formula  space group  theory  κ_lat along the a axis at 300 K from the phonon Boltzmann equation in r2SCAN [W/m-K]  b-axis lattice thermal conductivity at 300 K from the Boltzmann transport equation with r2SCAN [W/m-K]  lattice thermal conductivity along the c axis at 300 K (BTE, r2SCAN) [W/m-K]  mean free path above which phonons carry half of the heat at 300 K (Boltzmann transport, r²SCAN) [nm]  Tr(κ_L)/3 of the isotopically pure material at 300 K (BTE, r2SCAN functional) [W/m-K]  four-phonon scattering rate of heat-carrying phonons normalized to their total rate at 300 K (Boltzmann equation, r2SCAN functional) [%]  expt.
6H-aluminium arsenide  -  r2SCAN  80.95  80.95  53.74  396.2  71.88  17.2  AlAs (F-43m): thermal conductivity = 0.8 W/(cm K) (300 K); AlAs (zincblende, F-43m): thermal conductivity = 91 W/(m K) (298 K)
Li2LuYFe2H12  P-4m2  r2SCAN  5.28  5.28  4.31  42.2  4.97  7.0  -
Li2Zn2InGaP4  P3m1  r2SCAN  3.97  3.97  2.16  51.8  3.40  16.2  -
CdGe6Te7  R3m  r²SCAN+rVV10  1.70  1.70  0.63  6.7  1.36  16.0  -
Ca4Ta2O9  P-3c1  r2SCAN  4.74  4.74  5.08  44.0  4.90  3.8  -
Cu2CdGeSe3S  Cm  r2SCAN  4.37  3.92  4.08  165.8  4.01  15.2  -
Al5C3N  P63/mmc  r2SCAN  16.07  16.07  15.15  21.0  15.81  7.8  -
ErSCl  Pmmn  r²SCAN+rVV10  8.56  7.15  0.91  34.7  5.62  19.0  -